Simulation summary

optB88-vdW//rev-vdW-DF2 run on reaction cyclo[C(CH₃)CH₂CH₂CHCH]* → MeCpH* + H* on Ir(100), MeCpH: 1-methylcyclopentadiene (remark: the same calculation in rev-vdW-DF2 missed its lab check) finished: activation energy from the adsorbed reactant = 0.17 eV
RPBE//rev-vdW-DF2 run on surface reaction SiCl₄_ad → SiCl₃_ad + Cl_ad on Si-terminated NbSi₂(101̄2) in the presence of 6.5 coadsorbed Br per nm², slab area 1.53 × 10⁻¹⁴ cm² per cell (remark: the surface itself rearranges; the layer rearranges into a higher form than its reference, and a lower one may exist; DFT didn't follow the whole path; the reactant is unbound in this method, so this means little) finished: activation energy from the adsorbed reactant = 3.78 eV
optB88-vdW//rev-vdW-DF2 run on Al(CH₃)₂Cl* → Al(CH₃)Cl* + CH₃* on CH₃-precovered (7.5 nm⁻²) Al/Ni-terminated NiAl(110), slab area 0.94 × 10⁻¹⁴ cm² per cell (remark: the same calculation in rev-vdW-DF2 missed its lab check on clean surfaces' barriers; an adsorbed state may be short-lived; the layer has a lower arrangement that the search missed; the barrier may be far too high, as the path may not begin at the reactant's lowest pose; the saddle has no imaginary mode on a rigid slab; the layer rearranges into a higher form than its reference, and a lower one may exist) finished: activation energy from the adsorbed reactant = 1.26 eV
RPBE//rev-vdW-DF2 run on reaction Al(N(CH3)2)(dmap)* → Al(N(CH3)2)* + dmap* on Al/Cu-terminated θ-CuAl2(101), dmap: 1-dimethylamino-2-propoxide (remark: DFT didn't follow the whole path) finished: activation energy from the adsorbed reactant = 1.11 eV
RPBE//rev-vdW-DF2 run on dissociation of adsorbed SiCl₂I into adsorbed SiClI and Cl on the Si/Ti-terminated Ti₅Si₃(0001) surface (remark: the program warned about an electronic state; the barrier may be too low, as DFT didn't follow the whole path) finished: activation energy from the adsorbed reactant = 0.62 eV
rev-vdW-DF2 run on dissociation of adsorbed SiHCl into adsorbed SiH and Cl on Rh(100) (remark: this method missed its lab check; the saddle is mainly another motion than the bond's breaking) finished: activation energy from the adsorbed reactant = 0.01 eV
RPBE//rev-vdW-DF2 run on Al–(Me-amd) bond cleavage in Al(Me-amd)Cl₂* on Al-terminated Ni₂Al₃(101̄1), giving AlCl₂* + Me-amd*, Me-amd: N,N'-dimethylacetamidinate (remark: the barrier may be far too high, as the path may not begin at the reactant's lowest pose) finished: activation energy from the adsorbed reactant = 0.09 eV, transition-state energy referenced to the vapour-phase reactant = -0.68 eV
RPBE//rev-vdW-DF2 run on reaction Ru(dmbd)(CO)3* → Ru(dmbd)(CO)2* + CO* on Ru(10-15), dmbd: 2,3-dimethylbutadiene (remark: an earlier saddle may be higher; it probably has a faster way to split) finished: activation energy from the adsorbed reactant = 0.25 eV, transition-state energy referenced to the vapour-phase reactant = -1.64 eV
rev-vdW-DF2 run on reaction MoHCp(CO)3* → MoH(cyclo[CCHCHCHCH])(CO)3* + H* on Mo(110) precovered with 11.4 H per nm², slab area 1.75 × 10⁻¹⁴ cm² per cell (remark: this method missed its lab check on clean surfaces' barriers; it may split as it lands; the barrier may be far too high, as the path may not begin at the reactant's lowest pose) finished: activation energy from the adsorbed reactant = 1.89 eV
optB88-vdW//rev-vdW-DF2 run on the reaction Si2H6* → SiH3SiH2* + H* on Co/Si-terminated CoSi(100) precovered with 2.6 acac per nm², 1.56 nm² cell, acac: acetylacetonate (remark: the same calculation in rev-vdW-DF2 missed its lab check on clean surfaces' barriers; the surface itself rearranges; the layer rearranges into a higher form than its reference, and a lower one may exist; it may split as it lands) finished: activation energy from the adsorbed reactant = 0.27 eV
rev-vdW-DF2 run on SiH₃CH₃(ads) → SiH₂CH₃(ads) + H(ads) over Cp-precovered (1.9 per nm²) Ni/Si-terminated NiSi(111), slab area 1.54 × 10⁻¹⁴ cm² per cell (remark: this method missed its lab check on clean surfaces' barriers; an adsorbed state may be short-lived) finished: activation energy from the adsorbed reactant = 0.23 eV
r2SCAN+rVV10//rev-vdW-DF2 run on SiI₂(ads) → SiI(ads) + I(ads) on HfSi(210) (Si termination, b < c < a setting) (remark: the same calculation in rev-vdW-DF2 missed its lab check) finished: activation energy from the adsorbed reactant = 0.20 eV, transition-state energy referenced to the vapour-phase reactant = -3.23 eV
optB88-vdW//rev-vdW-DF2 run on the reaction Zr(cyclo[CCHCHCHCH])Cl3* → ZrCl3* + cyclo[CCHCHCHCH]* on Si-terminated ZrSi2(021) (axes c < a < b) (remark: the same calculation in rev-vdW-DF2 missed its lab check; close to its periodic image, so may depend on the cell's size; DFT didn't follow the whole path) finished: activation energy from the adsorbed reactant = 0.86 eV
RPBE//rev-vdW-DF2 run on breakdown of CH₂C(C)CH already adsorbed on Al/Ru-terminated RuAl(110) into CH₂CC* and CH* finished: activation energy from the adsorbed reactant = 0.48 eV
optB88-vdW//rev-vdW-DF2 run on dissociation of adsorbed Al(CH₃)Cl₂ into adsorbed Al(CH₃)Cl and Cl on Co(0001) (remark: the same calculation in rev-vdW-DF2 missed its lab check; a bond is so stretched that an adsorbate may be little more than its pieces; further bonds break past the saddle) finished: activation energy from the adsorbed reactant = 0.03 eV
RPBE//rev-vdW-DF2 run on the reaction Hf(cyclo[C(CH2)CHCHCHCH])* → Hf* + cyclo[C(CH2)CHCHCHCH]* on Hf/N-terminated HfN(100) (remark: DFT didn't follow the whole path) finished: activation energy from the adsorbed reactant = 2.13 eV
r2SCAN+rVV10//rev-vdW-DF2 run on cleavage of HCO* into CH* + O* on a D0₂₃ ZrAl₃(110) slab terminated by Al (remark: the same calculation in rev-vdW-DF2 missed its lab check) finished: activation energy from the adsorbed reactant = 0.21 eV
r2SCAN+rVV10//rev-vdW-DF2 run on MoSi₂(110) surface step SiClF(a) → SiCl(a) + F(a) (tetragonal phase, Mo/Si-terminated) (remark: the same calculation in rev-vdW-DF2 missed its lab check) finished: activation energy from the adsorbed reactant = 0.97 eV
r2SCAN+rVV10//rev-vdW-DF2 run on the reaction CH3CH2CCHCHCHCH* → CH3CH2CCHCCHCH* + H* on Co/Si-terminated CoSi2(110) (remark: the same calculation in rev-vdW-DF2 missed its lab check) finished: activation energy from the adsorbed reactant = 0.47 eV